First-principles data

Task: estimate the optB88-vdW result for BiGaSe2Te in Cm.
Answer: formation energy -0.4 eV/atom

Task: estimate the GGA-PBEsol result for Pr2ZnTiO6 in Fm-3m.
Answer: density 7.000 g/cm³, mean distance to the nearest neighbour 2.076 Å, lattice constant a 7.752 Å and mean distance from the Zn site to its 6 nearest neighbours 1.976 Å

Task: estimate the GW (G₀W₀@PBE) result for Ge6SeTe5 in Cm (+2% biaxial strain in the (001) plane).
Answer: calculated smallest direct gap 0.895 eV

Q: What does PET-OMAD-S (machine-learned potential) give for AuCuSn2 in R3 (+2% biaxial strain in the (0001) plane)?
A: The energy relative to the unstrained cell is 6.639 meV/atom and the mean in-plane stress, positive in tension is 2.590 GPa.

Q: What does GGA-PBEsol give for Si3Ge5 in Cm (+0.5% biaxial strain in the (001) plane)?
A: The energy relative to the unstrained cell is 0.523 meV/atom and the mean in-plane stress, positive in tension is 0.795 GPa.

Task: estimate the PBE+D3 result for CsAgF2 in P4/mmm.
Answer: hole mass (harmonic mean over directions) 1.855 m_e, shear modulus (Hill average) 11.57 GPa, Young's modulus (Hill average) 31.12 GPa, elastic constant C11 49.43 GPa and elastic constant C12 32.57 GPa

Q: What does r²SCAN give for TaNbSi2 in R-3m (at 12 GPa)?
A: The change in volume is -6.331 %.

Q: What does GGA-PBE give for SnSi3O8 in Cmmm?
A: The lattice constant a is 6.094 Å, the lattice constant b is 6.290 Å, the lattice constant c is 5.704 Å, the density is 5.027 g/cm³, the mean distance to the nearest neighbour is 1.821 Å and the shortest distance from O to its first shell of neighbours is 1.774 Å.

Q: What does MACE-MPA-0 (machine-learned potential) give for TiAu2 in I4/mmm (+1.6% biaxial strain in the (001) plane, other dimensions held)?
A: The energy relative to the unstrained cell is 10.05 meV/atom and the mean in-plane stress, positive in tension is 5.473 GPa.

Task: estimate the r²SCAN result for a sheet of MgSn2O3 (+4% uniaxial strain along a shortest lattice vector).
Answer: energy relative to the unstrained cell 15.23 meV/atom and uniaxial stress, positive in tension 3.382 N/m

Q: What does LDA give for CuPS2 in Pnma (remark: doubtful: the gap is so narrow that the bands may be inverted)?
A: The hole mass (harmonic mean over directions) is 0.984 m_e.

Q: What does GGA-PBEsol give for Pb2TiBiO6 in Fm-3m?
A: The formation energy is -1.6 eV/atom.